optB86b-vdW gives a neutral Mg vacancy (site 2 of 2) in Mg2TiGeO6 in R3 (40-atom cell, from the pure elements) (remark: doubtful: it includes the strain energy of another functional's geometry) a defect formation enthalpy ΔH$_{f}$ of 9.1 eV.
PBEsol predicts that the neutral Y$_\text{Hf}$ defect (next to 2 Co) in Y$_{3}$Hf$_{3}$CoHg$_{2}$ in Amm2, No. 38 (27-atom simulation cell, with respect to the elemental phases) has a defect formation enthalpy ΔH$_{f}$ of 0.0 eV.
MACE-MPA-0 (machine-learned potential) predicts that the neutral Va$_\text{In}$ defect (site 3 of 3) in In$_{3}$AlO$_{6}$ in R3, No. 146 (40-atom simulation cell, with respect to the elemental phases) has a defect formation enthalpy ΔH$_{f}$ of 6.4 eV.
PBEsol gives the neutral Va$_\text{O}$ defect (site 2 of 2) in HfZrO$_{4}$ in P-4m2, No. 115 (-0.75% biaxial (001) strain, 24-atom supercell, elemental reference states) (remark: doubtful: it includes the strain energy of another functional's geometry) a defect formation enthalpy ΔH$_{f}$ of 6.2 eV.
PET-OMat-S (machine-learned potential) predicts that the neutral Rh$_\text{Ni}$ defect in RhNiAs in P4/nmm, No. 129 (24-atom simulation cell, with respect to the elemental phases) has a defect formation enthalpy ΔH$_{f}$ of 0.2 eV.
r2SCAN predicts that a neutral H interstitial in Na2H in P-3m1 (27-atom cell, H-rich) has a defect formation enthalpy ΔH$_{f}$ of -0.1 eV.
r2SCAN gives the neutral Y$_\text{Sc}$ defect (site 1 of 3) in YSc$_{3}$AlN$_{5}$ in Cm, No. 8 (30-atom simulation cell, with respect to the elemental phases) a defect formation enthalpy ΔH$_{f}$ of 1.0 eV.
LDA predicts that the neutral Va$_\text{S}$ defect (site 3 of 4) in NbW$_{2}$MoS$_{8}$ in P-6m2, No. 187 (36-atom simulation cell, with respect to the elemental phases) (remark: doubtful: it includes the strain energy of another functional's geometry) has a defect formation enthalpy ΔH$_{f}$ of 4.2 eV.
PBE+D3(BJ) gives the neutral Sb$_\text{Te}$ defect in LiSbTe$_{2}$ in R-3m, No. 166 ((0001) biaxial strain ε = -1% (indexed on the ordered crystal's axes), 28 atoms per cell, elemental reference states) a defect formation enthalpy ΔH$_{f}$ of 0.9 eV.
rev-vdW-DF2 predicts that the neutral Va$_\text{Ge}$ defect in Ge$_{3}$N$_{4}$ in I-43d, No. 220 (28-atom simulation cell, Ge-rich chemical potentials) (remark: doubtful: it includes the strain energy of another functional's geometry) has a defect formation enthalpy ΔH$_{f}$ of 7.8 eV.
LAK predicts that the neutral Va$_\text{Al}$ defect in LaAlO$_{3}$ in I4/mcm, No. 140 (40-atom simulation cell, with respect to the elemental phases) (remark: doubtful: it includes the strain energy of another functional's geometry) has a defect formation enthalpy ΔH$_{f}$ of 12.9 eV.
r2SCAN predicts that a neutral Al vacancy in Sc3AlN4 in Cmmm (32-atom cell, from the pure elements) (remark: doubtful) has a defect formation enthalpy ΔH$_{f}$ of 8.0 eV.
SCAN predicts that the neutral Va$_\text{Ge}$ defect (site 3 of 3) in Ge$_{7}$SeTe$_{6}$ in R3, No. 146 (28-atom simulation cell, with respect to the elemental phases) (remark: doubtful: it includes the strain energy of another functional's geometry) has a defect formation enthalpy ΔH$_{f}$ of 0.5 eV.
PET-OMAD-S (machine-learned potential) predicts that the neutral Ti$_\text{In}$ defect in Ti$_{4}$InAlC$_{2}$ in P-6m2, No. 187 (-1.5% biaxial (0001) strain, 32-atom supercell, elemental reference states) has a defect formation enthalpy ΔH$_{f}$ of 0.7 eV.
rev-vdW-DF2 gives the neutral H$_\text{i}$ defect in ScAl$_{2}$GaO$_{6}$ in R3, No. 146 (40-atom simulation cell, with respect to the elemental phases) (remark: doubtful: it includes the strain energy of another functional's geometry) a defect formation enthalpy ΔH$_{f}$ of 3.2 eV.
PBEsol gives the neutral Va$_\text{N}$ defect (site 2 of 6) in In$_{3}$Ga$_{2}$AlN$_{6}$ in P3m1, No. 156 (36-atom simulation cell, with respect to the elemental phases) (remark: doubtful: it includes the strain energy of another functional's geometry) a defect formation enthalpy ΔH$_{f}$ of 1.4 eV.